Calculated properties

When a Zn atom (bonded to 5 O; to 3 O without the defect; 3.73 Å from the defect) at an O vacancy holding one H (charge -1; as H on metal; the missing O was bonded to 1 In and 3 Zn; nearest metals Zn at 1.9 Å, Zn at 2.0 Å, Zn at 2.1 Å, In at 2.1 Å and Zn at 3.0 Å) in non-crystalline In-Zn oxide of metal composition In:Zn = 1:3 is calculated with HSE06 on r2SCAN geometries (remark: such values missed their lab check; a learned potential made the glass; it may ionize in a larger cell; metals trap two of the electrons, and in HSE06 such forms are almost never as stable as charge +1), the QCC C_Q for Zn-67 is 16.6 MHz.

When the gas-phase reaction ZrCl3(NEtMe) → ZrHCl3 + MeN=CHMe is calculated with r2SCAN-D4//PBE0-D3(BJ) (remark: not checked against measurements), the ΔH_rxn at 298 K is 220.6 kJ/mol.

When the MnP-type PtSi(010)/3 O atoms per nm²/MnP-type PtSi(010) junction (listed from the bottom up, close-packed rows parallel) is calculated with LAK + Landauer transport (remark: the same calculation in r2SCAN missed its lab check on sharp joins of pure metals; an idealized interface; a lower structure may exist), the Sharvin-corrected specific resistance is 2.41 fΩ m², the R̄ is 50.6 % and the Landauer conductance per unit area is 0.2102 ×10¹⁵ S/m².

We ran PBE0-D3(BJ) on r2SCAN+rVV10 geometries on one H2 molecule in hydrogenated amorphous carbon (a-C:H, 36 at.% H, C96H54 cell) (at one cell's bottleneck, in a ring of 23 C atoms, centred 1.64 Å from the nearest atom of the undisturbed glass, closest contact H to H 1.73 Å) (remark: the same calculation in r2SCAN+rVV10 missed its lab check on average over such films; the glass is a bond-switching model) and found that its overall permeation barrier along the optimal minimum-energy path (MEP) through the glass, referenced to the isolated gas species is 0.62 eV and its overall diffusion barrier along the optimal minimum-energy path (MEP) through the glass, referenced to the lowest-energy site is 0.68 eV.

When the reaction CH3C(CH2)CH3* → CH3C(CH2)CH2* + H* on Mo(111) is calculated with rev-vdW-DF2, the TS C···H distance (bond cleavage) is 1.50 Å, the imaginary frequency of the transition state (magnitude, rigid slab) is 912 cm⁻¹, the Q_ads^TS (Bader, net) is -0.88 e and the zero-point energy correction to the forward activation energy is -0.12 eV.

We ran ωB97M-V/SMD//B3LYP-D4 on the aqueous cleavage of the Ti-O bond of Ti(OH)3-OTi(OH)3 (a cluster model of TiO2) by HO2⁻ (keeping its O-O bond) (3 further explicit waters, etchant at 1 mol/L, a path on which the metal first binds the new group) (remark: this method missed its lab check; includes the metal's uptake of water; the metal may hold too few waters; forms with a further bridge, which can be much lower, were left out) and found that its electronic energy of the third intermediate relative to the separated reactants (with the bond whole and a new group other than water on the metal) is -158.1 kJ/mol, its electronic energy ΔE of transition state 4 (H transfer) with respect to the free reactants is -110.1 kJ/mol, its electronic energy of the fourth intermediate relative to the separated reactants (with the bond whole and a new group other than water on the metal) is -148.7 kJ/mol, its electronic energy of the fifth saddle point (breaking of the titanium–oxygen bond) measured from the separated-reactant limit is -111.1 kJ/mol and its relative electronic energy of the product complex (separated reactants set to zero) is -123.4 kJ/mol.

We ran r²SCAN on the Σ13 (510)[001] symmetric tilt grain boundary in diamond-cubic Ge (remark: from thin grains and few k-points, so it can be tenths of an eV off; may depend on the cell's size) and found that its topmost occupied level with respect to the bulk VBM is -0.26 eV and its lowest unoccupied level with respect to the bulk conduction band bottom is -0.15 eV.

We ran r2SCAN + T-matrix and Boltzmann transport on Sb on In's site in zinc-blende InAs in F-43m (charge +2, no free-carrier scattering, 1e20 defects/cm³, 300 K, relaxation-time approximation) (remark: this method missed its lab check on dopants that give free carriers; the defect's scattering is probably a little low; the host's gap nearly or wholly closes in this functional) and found that its frequency at which the cumulative κL reaches 50% of its total is 1.0 THz and its phonon MFP at 50% thermal conductivity accumulation is 430 nm.

When the reaction OH(surface) + 1/2 F2(g) → F(surface) + 1/2 O2(g) + 1/2 H2(g) on restructured amorphous InGaZnO4 bearing OH groups, of which 0.9 per nm² have been replaced with fluorine (1.16 nm² cell) is calculated with rev-vdW-DF2//r2SCAN+rVV10 (remark: not checked against measurements; one patch of a glass that a learned potential made), the mean ΔE_rxn from zero up to this coverage is -0.64 eV.

We ran rev-vdW-DF2 on decomposition of surface-bound cyclo[CH(SiI2)CHCHCHCH] to surface cyclopentadienyl and surface SiI2 on CoSi(100) terminated by both Co and Si (remark: the barrier may be far too high, as the path may not begin at the reactant's lowest pose) and found that its TS Si···C distance (bond cleavage) is 2.69 Å, its imaginary frequency of the transition state (magnitude, rigid slab) is 82 cm⁻¹, its Q_ads^TS (Bader, net) is -0.53 e and its zero-point energy correction to the forward activation energy is -0.04 eV.

When the initial uptake of tricarbonyl(2,3-dimethylbutadiene)ruthenium after the inhibitor butanethiol (100 Pa; a full layer wherever it stays) on bare TiN(100) versus amorphous Si3N4 with 4.3 NH2 and 4.3 NH per nm² (precursor at 10 Pa) is calculated with transition-state theory on rev-vdW-DF2//r2SCAN+rVV10 (no better than guessing on published processes) (remark: this method missed its lab check on sticking probabilities; first steps on ideal surfaces, not a film's selectivity; one patch of a glass that a learned potential made; the slab has a lower form; this approach missed its lab check on selectivity; uptake on TiN(100) may be too low), the log₁₀ of the uptake-rate ratio of TiN(100) to Si3N4 at 150 °C is -51.3, the log₁₀ of the uptake-rate ratio of TiN(100) to Si3N4 at 250 °C is -42.1 and the log₁₀ of the uptake-rate ratio of TiN(100) to Si3N4 at 350 °C is -35.8.

When an O atom (bonded to 1 In, 1 Ga and 1 Zn; 3.25 Å from the defect) at an O vacancy (charge 0; the missing O was bonded to 1 In and 2 Ga; nearest metals Ga at 1.5 Å, Ga at 1.6 Å, In at 2.3 Å, Zn at 3.1 Å and Ga at 3.4 Å) in amorphous In-Ga-Zn oxide (In:Ga:Zn = 1:1:2) is calculated with r²SCAN (remark: not checked against measurements; a learned potential made the glass; with the core hole its sign may differ), the initial-state ΔBE(O 1s) vs. the O mean in the defect-free film is -0.43 eV and the O 1s binding energy shift in the initial-state approximation, relative to the same atom without the defect is 0.09 eV.

We ran r2SCAN+rVV10 on single-layer ZrSe2 capped with an oppositely oriented HfSe2 monolayer in the AbC AcB arrangement (sites lettered from the bottom, anions in capitals, strained to a common lattice) (remark: not checked against measurements) and found that its valence band edge Ev at the zone centre relative to the vacuum above the top surface is -5.855 eV, its VBM weight on layer 1 from the bottom is 88 %, its VBM weight on layer 2 from the bottom is 12 %, its M-point conduction-band minimum (CBM) measured from the upper-surface vacuum level is -5.100 eV, its layer-resolved CBM weight (layer 1, numbered bottom to top) is 100 % and its layer-resolved CBM weight (layer 2, numbered bottom to top) is 0.00 %.

We ran r2SCAN on HSE06 geometries on an aluminum-site vacancy (V_Al) in α-alumina (charge +3, spin 2, about C1 symmetry, nucleus: Al with 6 O at 1.82 to 1.94 Å, 1.9 Å from the atom with the most spin) (remark: a lower, rearranged state exists; the state is in doubt; the ground state is unsure) and found that its ²⁷Al quadrupolar coupling constant is -2.90 MHz and its ∫(ρ↑ − ρ↓) dV over the atom's Voronoi cell is -0.010 electrons.

We ran r²SCAN on hexagonal Al3Ir in P63/mmc (r2SCAN structure) and found that its ρ₀λ product along a (constant mean free path approximation) is 34.6 ×10⁻¹⁶ Ω m², its resistivity–mean free path product for transport along c, constant-λ approximation is 19.7 ×10⁻¹⁶ Ω m² and its ρ0λ from the directionally averaged conductivity in the constant-mean-free-path approximation is 27.6 ×10⁻¹⁶ Ω m².

We ran HSE06 on Al on Ga's site with added F near the interface of amorphous SiO2 on amorphous InGaZnO4 (model 2) (6.4 Å into the amorphous InGaZnO4 from interface 1) (remark: one site in one model; its depth differs with its charge) and found that its total spin magnetisation in charge state +3 is 0.00 μB.

We ran rev-vdW-DF2 on r2SCAN+rVV10 geometries on the reaction Si-O + NH3 → Si-NH2 + H-O of one molecule with one Si-O bond in normal-density amorphous SiO2 generated by bond switching (at one 1.63 Å bond picked for a low transition state, with the attacked Si bonded to 4 O, and the leaving O to 2 Si at an angle of 133° to the bond) (remark: barely checked against measurements; the glass is a bond-switching model; probably about 0.2 eV too low, to judge by coupled cluster on molecules) and found that its transition-state energy relative to the gas-phase molecule and pristine glass is 0.61 eV.

When polar orthorhombic (Pca21) ZrO2 with Sc on 6.25% of the cation sites and Nb on 6.25% of the cation sites (stress-free, one quasi-random Zr28Sc2Nb2O64 cell, uniform polarization reversal with oxygen crossing the cation planes, through Pbcm) is calculated with r²SCAN (remark: not checked against measurements), the polarization switching barrier is 134.6 meV per formula unit, the relative energy of the reversed state (initial state = 0, dopants not redistributed) is 1.0 meV per formula unit and the Ps along c (ΔP/2) is 68.3 μC cm⁻².

We ran r2SCAN+rVV10 on a Si atom (in Cl3Si; bonded to 3 Cl, and to O of the surface) of reacted SiCl4 (split into Cl3Si (on O) and Cl (on Zn)) on hydroxylated wurtzite ZnO(0001), with 5.6 bridging OH per nm² (coverage 0.92 per nm²) (remark: the slab has an unscreened polarization field; other products may be lower) and found that its Si-Cl bond length (min) is 2.03 Å, its largest bonded Si–Cl distance is 2.09 Å, its bond length between adsorbate Si and surface O is 1.57 Å and its vertical distance above the highest heavy atom of the adsorbate-free surface is 1.9 Å.

When wurtzite-type Al0.75Sc0.25N with boron substituted on 4.17% of the cation sites (stress-free, one quasi-random Al34Sc12B2N48 cell) is calculated with LDA (remark: the same calculation in r2SCAN+rVV10 missed its lab check), the in-plane optical dielectric constant (perpendicular to c) is 5.23 and the ε∞,∥ is 5.50.

When an O atom (bonded to 1 Ga and 2 Zn; 3.38 Å from the defect) at an O vacancy holding one H (charge -1; as H on metal; the missing O was bonded to 2 Ga and 1 Zn; nearest metals Ga at 1.9 Å, Zn at 1.9 Å, Ga at 2.4 Å, Zn at 3.2 Å and Ga at 3.3 Å) in non-crystalline Ga-Zn oxide of metal composition Ga:Zn = 1:1 is calculated with LAK on r2SCAN geometries (remark: such values missed their lab check; a learned potential made the glass; metals trap two of the electrons, and in HSE06 such forms are almost never as stable as charge +1), the ¹⁷O quadrupolar coupling constant C_Q is 5.33 MHz.

We ran r2SCAN+rVV10 on the short-circuited Rh/PbTiO3/Rh heterostructure (tetragonal P4mm film, all layers (001)-oriented) (17 cation planes thick, ending in TiO2, fcc Rh strained to fit the film, abrupt single-domain model, planes counted from the interface that the polarization points away from) (remark: not checked against measurements) and found that its layer-resolved out-of-plane cation–anion polar shift (cation layer 13) is 0.27 Å, its layer-resolved out-of-plane cation–anion polar shift (cation layer 14) is 0.33 Å, its layer-resolved out-of-plane cation–anion polar shift (cation layer 15) is 0.25 Å, its layer-resolved out-of-plane cation–anion polar shift (cation layer 16) is 0.28 Å and its layer-resolved out-of-plane cation–anion polar shift (cation layer 17) is 0.23 Å.

When gaseous BH2(OEt) (name: ethoxyborane) is calculated with binary-encounter-Bethe (BEB) theory on Hartree-Fock orbitals with an ωB97M-V threshold (remark: not checked against measurements), the total ionization cross section at an incident electron energy of 12 eV is 0.0836 Å², the total ionization cross section at an incident electron energy of 15 eV is 0.631 Å², the total ionization cross section at an incident electron energy of 20 eV is 2.42 Å², the total ionization cross section at an incident electron energy of 30 eV is 5.50 Å², the total ionization cross section at an incident electron energy of 50 eV is 8.23 Å² and the total ionization cross section at an incident electron energy of 70 eV is 8.96 Å².

We ran PBE0-D3(BJ) on r2SCAN+rVV10 geometries on the reaction Si-N + H2O → Si-OH + H-N of one molecule with one Si-N bond in non-crystalline SiOCN with 11 atom % H (represented by Si40O40N18C10H14) (at one 1.68 Å bond picked for a low transition state, with the attacked Si bonded to 3 O and 1 N, and the leaving N to 1 H and 2 Si at angles of 118° and 125° to the bond) (remark: barely checked against measurements; the glass is a bond-switching model; probably about 0.2 eV too low, to judge by coupled cluster on molecules; the attacked bond doesn't fully break) and found that its transition-state energy relative to the gas-phase molecule and pristine glass is 0.21 eV and its ΔE‡ relative to the molecule's lowest minimum beside the bond is 0.83 eV.